RPBE on rescaled r²SCAN geometries predicts that cleavage through a sheet of interstitial C in the (111) plane of Al (Fm-3m) (3.63 C per nm² or 1 per 4 primitive cells of the plane, neutral cell, cut between atomic planes 2.30 Å apart) (remark: not checked against measurements) has a change in unrelaxed cleavage energy per C atom with respect to the pristine crystal of 0.51 eV, a maximum traction under rigid separation (estimated at the r2SCAN peak-traction opening) of 13.0 GPa and a relative change in peak traction compared with the pure crystal, estimated at the r2SCAN peak opening of 20.0 %.